First-principles data

compound; space group; theory; result
MgIr2Al2; P4/mbm; DFT (r2SCAN); ρλ figure of merit along the worst transport axis 15.5 ×10⁻¹⁶ Ω m²
Ca2YAg2Al7; R-3m; DFT (r2SCAN); ρλ figure of merit along the worst transport axis 30.5 ×10⁻¹⁶ Ω m²
CaZn2Ge2; I4/mmm; DFT (r2SCAN); ρλ figure of merit along the worst transport axis 28.0 ×10⁻¹⁶ Ω m²
ScPd3Si2; C2/m; DFT (r2SCAN); ρλ figure of merit along the worst transport axis 28.2 ×10⁻¹⁶ Ω m²
Pt2CuSn; Pmmn; DFT (r2SCAN); ρλ figure of merit along the worst transport axis 17.1 ×10⁻¹⁶ Ω m²
Ti4WGa3; I4/mmm; DFT (r2SCAN); ρλ figure of merit along the worst transport axis 24.9 ×10⁻¹⁶ Ω m²
NiRh2S4; Imma; DFT (r2SCAN); ρλ figure of merit along the worst transport axis 23.7 ×10⁻¹⁶ Ω m²
AcCr4Se8; R-3m; r2SCAN+rVV10; "ρλ figure of merit along the worst transport axis 747 ×10⁻¹⁶ Ω m²; spin polarisation of the current 67 %"
TiV2Pd9; P4/mmm; DFT (r2SCAN); ρλ figure of merit along the worst transport axis 52.3 ×10⁻¹⁶ Ω m²
Y2Ni2Ge3; Cmcm; DFT (r2SCAN); ρλ figure of merit along the worst transport axis 39.9 ×10⁻¹⁶ Ω m²
La2YIr4Ge3; P-4m2; DFT (r2SCAN); ρλ figure of merit along the worst transport axis 24.9 ×10⁻¹⁶ Ω m²
NbV7Mo4; P-1; DFT (r2SCAN); ρλ figure of merit along the worst transport axis 9.85 ×10⁻¹⁶ Ω m²
Ca2NiRuSi2; P-4m2; DFT (r2SCAN); ρλ figure of merit along the worst transport axis 18.6 ×10⁻¹⁶ Ω m²
Nb2RuPd6; C2/m; DFT (r2SCAN); ρλ figure of merit along the worst transport axis 16.6 ×10⁻¹⁶ Ω m²
Mg2Sb; C2/m; DFT (r2SCAN); ρλ figure of merit along the worst transport axis 31.7 ×10⁻¹⁶ Ω m²
U4As3N4; Amm2; DFT (r2SCAN); "ρλ figure of merit along the worst transport axis 77.3 ×10⁻¹⁶ Ω m²; spin polarisation of the current -64 %"